Simulation summary

With DFT-LDA, we obtain for a neutral sulfur-site vacancy (site 1 of 4) in orthorhombic W2MoReS8 (Imm2, no. 44) (24-atom cell) a mean density of states in a window of roughly ±0.4 eV centred on E_F of 0.203 states/eV per atom.
With DFT (PBEsol), we obtain for the (11-20) surface of SrBeSbH (P3m1) (12.6 Å film) a surface energy γ of 0.8 J/m2.
With optPBE-vdW, we obtain for the (110) surface of TiIrZn2 (F-43m) (8.6 Å film) (remark: doubtful: the cells may differ in a second way, such as a distortion that only some of them made, so their differences needn't come from the stated change) an E_vac − E_F of 4.5 eV.
Calculations on spinel CdRh2O4 with HSE06 hybrid DFT yield a calculated largest gap near E_F of 2.522 eV and a calculated energy separation between the highest filled and lowest empty states of 2.522 eV.
With MACE-MPA-0 (machine-learned potential), we obtain for a (110)-oriented surface of tetragonal Hf3Au5 (P4/mmm, no. 123) (12.4 Å film) a surface energy γ of 1.1 J/m2.
With DFT (PBEsol), we obtain for monoclinic Ta2Pd4AgHg2 (C2/m, no. 12) an average distance from Hg to its 12 nearest neighbors of 2.934 Å and an average distance from Ag to its 12 nearest neighbors of 2.789 Å.
With r2SCAN meta-GGA, we obtain for a (100)-oriented surface of tetragonal Fe2Al (I4/mmm, no. 139) (4.3 Å film) a net magnetic moment μ of 1.9 μB per atom.
Calculations on a (100)-oriented surface of orthorhombic LuScO3 (lutetium scandate) (Pnma, no. 62) (11.3 Å film) with HSE06 hybrid DFT yield an ionization potential (IP) of 6.8 eV.
With PBE0, we obtain for monoclinic ordered LaPSe0.875S0.125 (Pm, no. 6) (remark: doubtful: it includes the strain energy of another functional's geometry) an energy of mixing ΔE_mix (reference states: LaPS and LaPSe, both in space group Pnma) of 5.782 meV atom⁻¹.
Calculations on monoclinic RbGeF2Cl (P21/m, no. 11) with HISS yield a calculated band gap of 5.2 eV.
With HSE12s, we obtain for a neutral tantalum antisite on the molybdenum site in triclinic Ta7Mo (P-1, no. 2) (32-atom cell) a mean density of states in a window of roughly ±0.4 eV centred on E_F of 1.030 states/eV per atom.
With rVV10, we obtain for a sheet of monoclinic ordered Hf0.75Ti0.25SSe (Pm, no. 6) (1 layer) an E_vac − E_CBM of 5.5 eV.